First-principles data

Ba2 Ge1 Ni2 Si3 [Pm]; PET-OMat-S (machine-learned potential) (remark: doubtful: the reference from which the result counts may be unsound); alloy formation enthalpy from the Cmcm parent compounds BaNiGe2 and BaNiSi2 -6.923 meV/atom